Simulation summary

When a pair made of a hydrogen interstitial and calcium replacing aluminum (H_i–Ca_Al) in wurtzite AlN [No. 186] (charge -1, spin 1/2, about Cs symmetry, nucleus: Ca with 4 N at 2.19 to 2.24 Å and 1 H at 2.27 Å, part of the defect, 2.27 Å from the atom with the most spin) is calculated with r2SCAN on HSE06 geometries (remark: this charge is never the stable one; the isotropic part lacks core polarization), the ⁴³Ca Fermi contact coupling is 2.43 MHz and the anisotropic ⁴³Ca hyperfine constant b (A∥ = a + 2b) is 0.03 MHz.